DFT results

crystal, symmetry, system, functional, calculated band gap [eV]
Cu3Al5, Fmm2, on the lattice of Ag3Al5, PBEsol, 0.00